With SevenNet-l3i5 (machine-learned potential), we obtain for tetragonal SrCu2GeSe4 (I-42m) an incompressibility of 40 GPa.

With MACE-MPA-0 (machine-learned potential), we obtain for monoclinic Ba3Sr2CaPd3Ag3 (C2) (+2% biaxial strain parallel to (100), zero out-of-plane strain) a strain energy E_s of 4.802 meV per atom and a direction-averaged in-plane stress σ_ip (positive for tension) of 1.154 GPa.

Calculations on tetragonal YPt2B2C (I4/mmm) (uniaxially strained by +1% along [001]) with HSE06 yield a volume per atom of 12.8 Å³ per atom.

With HSEsol, we obtain for triclinic Co2PdPtNi5 (P-1) (0% unlike-species pairs, P-1 ordering) a calculated bandgap energy of 0.00 eV.

Calculations on tetragonal B7N5P2 (I-4m2) with PET-MAD-S 1.6 (machine-learned potential) yield a volume per atom of 7.3 Å³ per atom.

With r2SCAN, we obtain for monoclinic AgZnNbO4 (C2) (C2 ordering) a heat of formation of -1.89 eV per atom.

Calculations on CrNi2Al (P4/mmm) with RPA@PBEsol (remark: doubtful: it includes the strain energy of another functional's geometry) yield an energy per atom referenced to the Fm-3m atomic arrangement of 51.84 meV per atom.

Calculations on monoclinic BeCuGaSe3 (Cc) with r2SCAN (remark: doubtful) yield a hole effective mass (harmonic mean over directions) of 0.441 mₑ.